At the rev-vdW-DF2//r2SCAN+rVV10 level, the (0001) face of hexagonal La$_2$O$_3$, initially bare, after each of 1.7 O per nm² is replaced by 2 Br (1.20 nm² surface cell) shows a ΔV$_{vac}$ relative to the unmodified surface, referenced to the bulk-like potential in the slab interior of 1.29 eV.